Calculated properties

Task: estimate the HSE12 result for a (010)-oriented surface of Au8Ag3Al2 [Cmmm, orthorhombic] (7.5 Å film).
Answer: density of states within about 0.2 eV of the Fermi level 0.189 states/eV per atom

Q: What does DFT-r2SCAN give for a (100)-oriented surface of Rb2NiBr5 [I4mm, tetragonal] (11.1 Å film)?
A: The net magnetic moment is 0.12 μB per atom.

Task: estimate the DFT-r2SCAN result for Ta4Ga2N [Pbam, orthorhombic].
Answer: volume 15.4 Å³ per atom

Q: What does LDA (VWN) give for Li2ScSbS4 [P2/m, monoclinic]?
A: The hole mass (harmonic mean over directions) is 0.280 m_e.

Task: estimate the MEAM (force field) result for L12 CrNi3.
Answer: shear modulus (Hill average) 78.41 GPa, Young's modulus (Hill average) 206.6 GPa, elastic constant C11 248.4 GPa, elastic constant C12 159.2 GPa, elastic constant C44 114.3 GPa and Poisson's ratio (Hill average) 0.318

Task: estimate the DFT-r2SCAN result for ScAgSe2 [P-3m1, trigonal].
Answer: volume 21.8 Å³ per atom

Task: estimate the DFT-r2SCAN result for a (010)-oriented surface of Mn3Ru2CoAs3 [Amm2, orthorhombic] (22.0 Å film).
Answer: net magnetic moment 1.43 μB per atom

Q: What does r²SCAN+D3(BJ) give for a two-dimensional crystal of VPt2S4Te2 [C2/m, monoclinic] (1 layer)?
A: The cleavage energy is 0.42 J/m².